Calculated properties

DFT-HSE06 gives Nb2MoReSe8 (P3m1) (-1% biaxial strain in the (0001) plane) a density of states N(E) averaged over approximately E_F ± 0.4 eV of 0.432 states/eV per atom. DFT-PBEsol predicts that cadmium pyroniobate (C2/m, No. 12) (on the lattice of Mg2Nb2O7) has a calculated E_g^dir of 3.001 eV.